Simulation summary

Compound & Symmetry & Method & Result \\
\hline
CsCl-type AlRh & - & r²SCAN & DOS at the Fermi level 0.22 per eV per atom \\
ScPtF7 & P21/c, monoclinic & r²SCAN & electron DOS effective mass 5.2 m_0; effective density of states in the conduction band at 300 K 3e+20 cm^-3; CB1–CB2 separation 0.00 eV; hole eff. mass 7.6 m_0; hole DOS mass mdh 11 m_0; effective valence band density of states (300 K) 8.8e+20 cm^-3 \\
Ga9Co3Lu2 & Cmcm, orthorhombic & r²SCAN & E_f -0.43 eV atom⁻¹ \\
Mn3Mg2O8 & Pmn21, orthorhombic & r²SCAN+U & effective hole mass parallel to b 8.2 m_0; hole effective mass along [100] 14 m_0; effective hole mass along the crystallographic c axis 24 m_0 \\